| formula | space group | case | method | remark | result |
|---|---|---|---|---|---|
| orthorhombic Na$_{2}$CoS$_{2}$ | Ibam, No. 72 | arsenic incorporated on the sulfur sublattice (As$_{S}$), 1 out of 12 | DFT (PBEsol) | - | ΔE$_{sub}$ 1.24 eV |
| trigonal Co$_{2}$Ag$_{3}$Cu | P3m1, No. 156 | - | DFT (PBEsol) | - | cell volume per atom 13.9 Å³/atom |
| hexagonal YbPdPb | P$\bar{6}$2m, No. 189 | (10$\bar{1}$0) facet, d$_{slab}$ = 13.5 Å | DFT (r2SCAN) | - | calculated band gap 0.00 eV |
| rhombohedral Cs$_{2}$K$_{2}$HgAs$_{2}$ | R$\bar{3}$m, No. 166 | neutral arsenic vacancy (V$_{As}$), 28-atom supercell, referenced to the pure elements | r2SCAN+D3(BJ)-ATM | - | formation energy 2.25 eV |
| orthorhombic ScOCl (scandium oxychloride) | Pmmn, No. 59 | isolated sheet, 3-layer slab | rVV10 | - | calculated minimum direct band gap 4.167 eV |
| trigonal AgAl$_{5}$ | P$\bar{3}$m1, No. 164 | (10$\bar{1}$0) facet, d$_{slab}$ = 5.0 Å | DFT-LDA | doubtful: it includes the strain energy of another functional's geometry | γ$_{surf}$ 0.98 J m-2 |
| orthorhombic LaSeO | Cmce, No. 64 | - | DFT (r2SCAN) | doubtful | hole effective mass (harmonic mean over directions) 0.562 mₑ |
| orthorhombic Pb$_{6}$Se$_{5}$Te | Pmmm, No. 47 | sulfur incorporated on the selenium sublattice (S$_{Se}$) (site 2 of 3), 1 out of 20 | DFT (PBEsol) | - | calculated E$_{LUMO}$ − E$_{HOMO}$ 0.042 eV |
| tetragonal HfCoIn$_{5}$ | P4/mmm, No. 123 | aluminum incorporated on the indium sublattice (Al$_{In}$) (12-fold site), 1 out of 20 | r2SCAN+rVV10+SOC | - | ΔE$_{sub}$ -0.09 eV |
| orthorhombic Co$_{3}$Si | Cmcm, No. 63 | (010) facet, d$_{slab}$ = 11.0 Å | DFT (PBEsol) | - | D(E) averaged from about 0.2 eV below to about 0.2 eV above E$_{F}$ 1.064 states/eV per atom; spin polarization near the Fermi level -43.74 %; maximum local spin moment 1.758 Bohr magnetons |
| orthorhombic U$_{3}$O$_{8}$ (triuranium octaoxide) | Cmmm, No. 65 | - | DFT (PBEsol) | - | maximum local spin moment 0.598 Bohr magnetons |
| Ruddlesden–Popper NaPrTiO$_{4}$ | - | sulfur incorporated on the oxygen sublattice (S$_{O}$) (5-fold site), 12.5% S-doped | DFT (PBEsol) | - | D(E) averaged from about 0.4 eV below to about 0.4 eV above E$_{F}$ 0.840 states/eV per atom; spin polarization near the Fermi level 96.78 %; total magnetic moment per cell 3.982 Bohr magnetons; maximum local spin moment 1.911 Bohr magnetons |
| monoclinic Si$_{11}$C$_{3}$ | Cm, No. 8 | arsenic incorporated on the silicon sublattice (As$_{Si}$) (site 7 of 11), 1 out of 33 | hybrid DFT (HSE06) | doubtful: it includes the strain energy of another functional's geometry | ΔE$_{sub}$ 0.11 eV |
| Nb4AlC2As | P-6m2 | - | SevenNet-0 (machine-learned potential) | - | cell volume per atom 14.9 Å³/atom |
| UCuGa | P63/mmc | (10-10) surface, 7.9 Å film | DFT (PBEsol) | - | work function 4.58 eV |
| tetragonal Rb$_{3}$IrO$_{4}$ | I4/mmm, No. 139 | - | r2SCAN+D3(BJ)-ATM | - | calculated largest spacing between adjacent energy levels near the Fermi level 2.356 eV; calculated E$_{LUMO}$ − E$_{HOMO}$ 0.347 eV |
| KNaLiAu3P2 | R3m | - | OFR2 | - | calculated band gap 0.18 eV |
| orthorhombic MnPt$_{4}$Co$_{2}$Ni$_{2}$ | Immm, No. 71 | - | hybrid DFT (HSE06) | - | D(E) averaged from about 0.4 eV below to about 0.4 eV above E$_{F}$ 0.368 states/eV per atom; spin polarization near the Fermi level -12.61 %; maximum local spin moment 4.194 Bohr magnetons |
| CaBi$_{2}$S$_{4}$ | - | neutral sulfur vacancy (V$_{S}$) (6-fold site) in a sheet, 28-atom supercell | hybrid DFT (HSE06) | doubtful | ionization potential 5.36 eV |
| W2S3Te | P2/m | neutral S vacancy (site 2 of 3), 24-atom cell, from the pure elements | PET-OMat-S+D3(BJ) (machine-learned potential) | - | formation energy 3.89 eV |
| cubic Mg$_{3}$Gd | Fm$\bar{3}$m, No. 225 | (110) facet, d$_{slab}$ = 5.1 Å | hybrid DFT (HSE06) | not the ground state | net magnetic moment μ 1.91 μ_B/atom |
| tetragonal PtNiCu$_{2}$ | I4/mmm, No. 139 | - | DFT (r2SCAN) | - | D(E) averaged from about 0.4 eV below to about 0.4 eV above E$_{F}$ 1.237 states/eV per atom |
| ZrPd9Sb2 | P4/mmm | neutral Pd vacancy (site 4 of 4), 24-atom cell | AM05 | - | D(E) averaged from about 0.4 eV below to about 0.4 eV above E$_{F}$ 0.505 states/eV per atom |
| orthorhombic PdIrTe$_{3}$ | Cmc2$_{1}$, No. 36 | (010) facet, d$_{slab}$ = 10.4 Å | DFT (r2SCAN) | - | mean nearest-neighbour (NN) spacing 2.627 Å; film thickness (nucleus to nucleus) 9.079 Å; shortest interatomic distance 2.569 Å |
| orthorhombic In$_{5}$AlAs$_{3}$Sb$_{3}$ | Amm2, No. 38 | sulfur incorporated on the arsenic sublattice (S$_{As}$) (next to 6 In), 1 out of 12 | DFT (PBEsol) | - | cell parameter a 17.45 Å; lattice constant b 5.704 Å; lattice parameter c 5.895 Å; average distance from the impurity site to the 6 nearest atoms 2.869 Å; ΔV$_{atom}$/V$_{atom}$ 0.000 % |
| monoclinic ScTiAs$_{2}$ | C2/m, No. 12 | - | DFT (r2SCAN) | - | theoretical density 5.306 g cm⁻³; mean nearest-neighbour (NN) spacing 2.634 Å; cell parameter a 25.82 Å; lattice constant b 3.742 Å; lattice parameter c 6.497 Å; lattice parameter β (conventional cell) 104.6 deg |
| orthorhombic ZrInSb$_{2}$ | Amm2, No. 38 | - | DFT (r2SCAN) | - | D(E) averaged from about 0.2 eV below to about 0.2 eV above E$_{F}$ 0.286 states/eV per atom; mean Fermi velocity ⟨v$_{F}$⟩ 7.499 10⁵ m/s |
| Hf2Nb4CN5 | P3m1 | neutral Hf vacancy (next to 3 C and 3 N), 48-atom cell | hybrid DFT (HSE06) | - | D(E) averaged from about 0.4 eV below to about 0.4 eV above E$_{F}$ 0.235 states/eV per atom |
| monoclinic Cu$_{2}$HfS$_{3}$ | C2/m, No. 12 | (110) facet, d$_{slab}$ = 7.2 Å | SOGGA | - | EA 4.19 eV |
| tetragonal LaPtAuSi$_{2}$ | P4/nmm, No. 129 | - | PET-OMat-S (machine-learned potential) | - | lowest ω$_{opt}$(Γ) (< 0 if imaginary) 59.84 cm⁻¹ |
| triclinic NiF$_{4}$ (nickel tetrafluoride) | P$\bar{1}$, No. 2 | - | r2SCAN+rVV10 | - | maximum local spin moment 1.750 Bohr magnetons |
| hexagonal TiCu$_{2}$ | P6/mmm, No. 191 | zirconium incorporated on the titanium sublattice (Zr$_{Ti}$), 1 out of 9 | DFT (r2SCAN) | - | ΔE$_{sub}$ 0.08 eV |